Simulation summary

gas-phase abstraction Ru(CH3)Cp(CO)2 + CH3 → Ru(CH2)Cp(CO)2 + CH4 by PBE0-D3(BJ)//ωB97X-D3(BJ) (remark: the same calculation in ωB97M-V missed its lab check on transition metals' reaction enthalpies) => reaction enthalpy at 298 K -23.7 kJ/mol
protonolysis reaction SiHBr₃(g) + H₂(g) → SiH₂Br₂(g) + HBr(g) by CCSD(T)//ωB97X-D3(BJ) => reaction enthalpy at 298 K 72.5 kJ/mol
abstraction reaction MoF₆ + GeH₃ → MoF₅ + GeH₃F in the gas phase by r2SCAN-D4//ωB97X-D3(BJ) (remark: the same calculation in ωB97M-V missed its lab check on transition metals' reaction enthalpies) => reaction enthalpy at 298 K -107.6 kJ/mol
gas-phase abstraction Rh(C2H4)2(acac) + NH2 → Rh(CH3C(O)CHC(CH2)O)(C2H4)2 + NH3, acac: acetylacetonate by ωB97M-V//ωB97X-D3(BJ) (remark: this method missed its lab check on transition metals' reaction enthalpies) => reaction enthalpy at 298 K -51.3 kJ/mol, Gibbs energy of reaction at 100 °C and 1 bar -51.6 kJ/mol, Gibbs energy of reaction at 200 °C and 1 bar -52.0 kJ/mol, Gibbs energy of reaction at 300 °C and 1 bar -52.5 kJ/mol, Gibbs energy of reaction at 400 °C and 1 bar -53.0 kJ/mol